Computed values

According to r²SCAN+D3(BJ), rock-salt NaBr (space group Fm-3m) has a m_h* (harmonic average over directions) of 1.020 m_0.